Computed values

hydrolytic Si–N scission mediated by aqueous NH₃ in a Si(NH₂)(OH)₂-NH₂ cluster representing silicon nitride, explicit solvation by 3 further H2O, 1 mol dm⁻³ etchant, by an associative mechanism; r2SCAN-D4/SMD//B3LYP-D4 (remark: this method missed its lab check; ωB97M-V's Si-N barriers are far below those from measured etch rates); Gibbs energy barrier at 25 °C (largest rise from the reactants or any minimum reached first): 41.2 kJ/mol; log10 of the Eyring rate per bond in s⁻¹ (25 °C, 1 mol/L of etchant): 5.6
the gas-phase silylation MnCp2 + SiH4 → Mn(SiH3)Cp + CpH; PW6B95-D3(BJ)//ωB97X-D3(BJ) (remark: not checked against measurements; a ground state's spin is unsure); reaction enthalpy at 298 K: 103.2 kJ/mol
clean AlN(101̄0) surface, C atom (bonded to 2 C and F) of intact adsorbed hexafluorobutadiene, surface coverage 1.08 nm⁻²; PBEsol ΔSCF on r2SCAN+rVV10 geometries (remark: not checked against measurements; at best metastable, as a reacted form is lower; less sure, as electrons probably drifted into a level that the hole pulls down); core-level C 1s binding-energy shift (relative to C bonded to 2 C and F in gaseous C4F6): -1.93 eV
amorphous In-Zn oxide (In:Zn = 5:1), O atom (bonded to 3 In and 1 Zn; 3.15 Å from the defect) at an O vacancy with one H 2.1 Å away (charge -1; as H on metal; the missing O was bonded to 3 In; the metals nearest to the vacant site are In at 1.7 Å, In at 1.8 Å, In at 2.2 Å, In at 3.6 Å and In at 3.9 Å); r²SCAN (remark: not checked against measurements; a learned potential made the glass; the structure isn't a minimum in HSE06; metals trap two of the electrons, and in HSE06 such forms are almost never as stable as charge +1; without the cell's charged background, about 0.2 eV higher per unit of positive charge; with the core hole its sign may differ); initial-state O 1s binding-energy shift (relative to its element's mean in the defect-free film): 0.42 eV; initial-state O 1s binding-energy shift (relative to the same atom without the defect): -0.03 eV
the aqueous cleavage of the In-O bond of In(OH)2(H2O)-OZn(OH)(H2O)2 (a cluster model of an oxide of In, Ga, Zn or Sn, such as IGZO or ITO) by HF2⁻, 3 further explicit waters, etchant at 1 mol/L, an alternative to the lowest path found, a path on which the metal first binds the new group; ωB97M-V/C-PCM//B3LYP-D4 (remark: this method missed its lab check; the metal has fewer neighbors than in many solids, so may react far more easily than its film; the metal may hold too few waters; ωB97M-V's barriers on metals are below measured ones; forms with a further bridge, which can be much lower, were left out); Gibbs energy barrier at 25 °C (largest rise from the reactants or any minimum reached first): 39.7 kJ/mol
C interstitial near the interface of SiO₂ on the (0001) and (000-1) faces of 4H-SiC, model 3, 0.6 Å into the amorphous SiO2 from interface 2, the C face, (000-1), of 4H-SiC against SiO2, bonded to 1 C + 1 O at charge +2, bonded to 1 C + 1 H + 2 Si at charge -2; HSE (remark: one site in one model; includes a wider rearrangement of the stack; the defect moves or rebonds away from this site; not converged with the cell's size; this method missed its lab check; includes rebonding); vertical level above valence band of 4H-SiC (charge +1 to 0): 2.34 eV; relaxation energy after the vertical transition (charge +1 to 0): 1.48 eV; mass-weighted displacement ΔQ between the charge states (+1/0): 12.9 amu^½ Å
polar Pca2₁ phase of HfO₂ with 6.25 cat.% La and compensating vacancies on 1.56% of O sites, (001)-oriented film, ε = 0% (biaxial), one Hf₃₀La₂O₆₃ special quasirandom structure, monodomain, x1 along the long cell axis, x3 along P referenced to fluorite; GGA-PBEsol (remark: not checked against measurements); piezoelectric constant d33,f of a clamped film (along its normal): -3.91 pm/V
aminated monoclinic HfO₂(001) bearing 3.8 μ-NH₂ and 3.8 μ-OH per nm², band of the antisymmetric Hf-O stretch of OH bonded to two Hf (mixed with the antisymmetric Hf-N stretch of NH bonded to three Hf; one mode per cell) at the reacting site after the step N-H* + HfCl4 → N-HfCl3* + HCl, 1.1 nm² surface cell; rev-vdW-DF2 (remark: such values missed their lab check in r2SCAN+rVV10; the product may have lower forms; less sure, as it couples to atoms that were held); harmonic wavenumber: 593 cm-1
AlIn₃As₄ in P4̄3m, palladium interstitial (Pdᵢ), alloy with ordered site occupancies; G0W0 from r2SCAN + r2SCAN+rVV10 relaxation energies (remark: a lower state may be missing; spin-orbit coupling matters here, and is left out; less sure for a partly filled d or f shell; not converged with the cell's size; not checked against measurements); transition level above valence band (+1/0): 0.19 eV
coherent, periodic (110) multilayer of perovskite-phase SrTiO₃ and CaTiO₃, period of 2 + 2 cation planes, relaxed to zero stress, P1̄ symmetry, axes apc ≤ bpc; LDA (remark: the same calculation in PBEsol on the r2SCAN+rVV10 structure missed its lab check); optical permittivity along a: 6.31; optical permittivity along b: 6.30; optical permittivity along c: 6.26
Rh (metallic rhodium) in Fm3̄m, F randomly substituted for Rh, concentration of 2.9 per 100 host sites; LDA on PBEsol geometries (remark: many defects may have changed form on relaxing); density of states at the Fermi level: 1.2 states/(eV atom)
amorphous In-Ga mixed oxide with a molar In-to-Ga ratio of 1:5, O atom (bonded to 1 In and 3 Ga; to 3 Ga without the defect; 3.41 Å from the defect) at an O vacancy (charge +2; the missing O was bonded to 2 In and 2 Ga; nearest metals Ga at 1.7 Å, Ga at 2.2 Å, In at 2.5 Å, In at 2.9 Å and Ga at 3.1 Å); LAK on r2SCAN geometries (remark: such values missed their lab check; a learned potential made the glass; includes a lasting rearrangement of the glass); quadrupole coupling C_Q of ¹⁷O: 2.89 MHz
dissociation of adsorbed SiH₃CH₃ into adsorbed SiH₂CH₃ and H on CH₃-precovered Ni/Si-terminated NiSi(111) (5.2 CH₃/nm²), supercell area of 1.16 nm²; harmonic transition-state theory on rev-vdW-DF2 (remark: this method missed its lab check on clean surfaces' barriers; DFT didn't follow the whole path); log10 of the forward rate constant in s⁻¹ (200 °C): 4.9; log10 of the forward rate constant in s⁻¹ (300 °C): 5.8; log10 of the forward rate constant in s⁻¹ (400 °C): 6.4; log10 of the backward rate constant in s⁻¹ (300 °C, per site at unit coverages): 7.7
MgO in Fm-3m, Ti on Mg's site next to a vacancy of O, in its lowest form at each charge; HSE (remark: the supercell may bias an open shell's anisotropy; not checked against measurements); slope of the formation energy with tensile biaxial strain in the (001) plane (charge 0, minimum over orientations): -78 meV/%; slope of the formation energy with tensile biaxial strain in the (001) plane (charge 0, maximum over orientations): -55 meV/%; slope of the formation energy with tensile strain under uniaxial stress along [110] (charge 0, minimum over orientations): -37 meV/%; slope of the formation energy with tensile strain under uniaxial stress along [110] (charge 0, maximum over orientations): -26 meV/%
alpha-aluminium oxide, vacancy-yttrium pair (V(Al)–Y(Al)), charge -3, atom: O with 2 Al at 1.71 to 1.79 Å and 1 Y at 1.98 Å, 2.0 Å from the defect; r²SCAN; Bader charge of O (ground state): -1.54 e; change in the Bader charge of O (from the perfect crystal): 0.13 e
PtAl₂ (platinum dialuminide) in Fm3̄m, free-standing [110] nanowire (d = 1.46 nm), modeled as a periodic Al₂₇Pt₁₄ cell of 41 atoms; r²SCAN; mean change in bond length on relaxing from the ideal cut: -1.7 %; largest distance between nuclei across the wire: 13.4 Å
amorphous mixed oxide of indium, gallium and zinc in the atomic proportions 2:3:1, Ga atom (bonded to 5 O; 3.79 Å from the defect) at an O vacancy holding two H (charge +2; as one H on metal and a hydroxyl; the missing O was bonded to 1 In and 2 Ga; nearest metals Ga at 1.8 Å, In at 2.2 Å, Ga at 2.5 Å, Ga at 3.4 Å and Ga at 3.8 Å); r²SCAN (remark: such values missed their lab check; a learned potential made the glass); quadrupole coupling C_Q of ⁷¹Ga: 17.6 MHz; field-gradient asymmetry η: 0.32
alpha-cristobalite SiO₂ (101) surface carrying 4.9 × 10¹⁴ single silanols/cm², band of the scissor of OH2 bonded to La (one mode per cell) at the reacting site before the step La-O-H* + HfCl4 → La-O-HfCl3* + HCl (earlier: LaCp3 binds at O-H and loses Cp as CpH, then H2O replaces the grafted group's Cp with OH, releasing CpH (twice)), 1.6 nm² surface cell; GGA-PBEsol (remark: such values missed their lab check in r2SCAN+rVV10; other bonds also changed, which the equation doesn't show); harmonic wavenumber: 1585 cm-1
gaseous Ga(NEt2)2, name: bis(diethylamido)gallium; binary-encounter-Bethe (BEB) theory on G0W0 levels//ωB97X-D3(BJ) (remark: this method missed its lab check); peak total electron-impact ionization cross section: 32.7 Å²
perovskite (BaZrO₃)_8 cell with 1 H inserted interstitially and Sc occupying 1 of the Zr positions, lowest-energy configuration found, zero stress, space group Pm, pseudocubic axes a ≤ b ≤ c, single-domain response at 0 K and constant strain; r2SCAN+rVV10 with PBEsol's Born charges and ε∞ (remark: this method missed its lab check); mean static permittivity: 42.3; static permittivity along a: 40.2; static permittivity along b: 45.5; static permittivity along c: 41.3
amorphous Ga-Zn mixed oxide with a molar Ga-to-Zn ratio of 2:1, Ga atom (bonded to 4 O; 3.05 Å from the defect) at interstitial H (charge +1; as a hydroxyl; nearest metals Ga at 2.3 Å, Zn at 2.6 Å, Zn at 2.6 Å, Ga at 3.1 Å and Zn at 3.1 Å); r²SCAN (remark: not checked against measurements; a learned potential made the glass; without the cell's charged background, about 0.2 eV higher per unit of positive charge; with the core hole its sign may differ); initial-state Ga 1s binding-energy shift (relative to its element's mean in the defect-free film): -0.27 eV; initial-state Ga 1s binding-energy shift (relative to the same atom without the defect): -0.03 eV
CoSi2 in Fm-3m, fluorite-type structure, under a constant hydrostatic tension of 2 GPa, in shear on (001) along [110], other stresses relaxed, stress and strain counted from the hydrostatic state; r²SCAN (remark: past the first instability in r2SCAN); true shear stress (at 14% shear strain): 10.5 GPa
amorphous mixed oxide of indium, gallium and zinc in the atomic proportions 3:2:1, O atom (bonded to 3 In and 1 Ga at 1.93 to 2.27 Å), undefected host, quenched structure no. 4; LAK on r2SCAN geometries (remark: such values missed their lab check; a learned potential made the glass); quadrupole coupling C_Q of ¹⁷O: 1.24 MHz
Zr/Al(100) (single adatom); transition-state theory on r2SCAN+rVV10 (remark: this method missed its lab check on barriers); rate per path of hopping in the easiest direction (25 °C): 0.87 s⁻¹; rate per path of hopping in the easiest direction (100 °C): 300 s⁻¹; rate per path of hopping in the easiest direction (250 °C): 230000 s⁻¹; rate per path of hopping in the easiest direction (400 °C): 9e+06 s⁻¹